First-principles data

[LDA] CoNiSi4 in C2/m, (100) surface, 6.2 Å film: electron work function = 5.13 eV
[LDA] CaZrGa₂Pb₂ (010) in Amm2, 6.5 Å thick: electron work function = 3.80 eV
[PBEsol] PtPdSi (110) in F-43m, 6.1 Å thick: electron work function = 4.96 eV
[LDA] HfSTe in P3m1, atomically thin sheet, thickness of 2 layers (remark: doubtful): electron work function = 4.89 eV
[PBE] FeB-type titanium monosilicide (001), 7.4 Å thick: electron work function = 3.79 eV
[PBEsol] CrB, (001) film, about 7 Å thick (remark: doubtful): electron work function = 4.57 eV
[WC] TiTaSi₂ (100) in Immm, 5.4 Å thick: electron work function = 4.19 eV
[PBE] wilkmanite (trinickel tetraselenide), (110) face, 3.5 Å thick: electron work function = 4.97 eV
[LDA] MgCuSn (110) in F-43m, 6.5 Å thick: electron work function = 4.40 eV
[r2SCAN] titanium diantimonide (TiSb₂) in I4/mcm, (101) face, 8.8 Å thick: electron work function = 4.20 eV
[vdW-DF-cx] molybdenum mononitride (MoN) in P6₃/mmc, (11-20) face, 5.7 Å thick: electron work function = 4.06 eV; vs measured: MoN (phase not stated): work function 5.33 eV (capacitor top electrode material)
[PBE] Fe₂CoNi₃ (100) in C2, 8.1 Å thick: electron work function = 4.89 eV
[PBEsol] Ta₂NbC₃ (10-11) in P-62m, 5.0 Å thick: electron work function = 4.84 eV
[r2SCAN] ScNb₂VB₄ (010) in Amm2, 6.6 Å thick: electron work function = 3.87 eV
[PBE] Ag₃Zn (010) in C2/m, 8.5 Å thick: electron work function = 4.24 eV
[r2SCAN] VCrAs₂ (010) in Pmc2₁, 12.3 Å thick: electron work function = 3.34 eV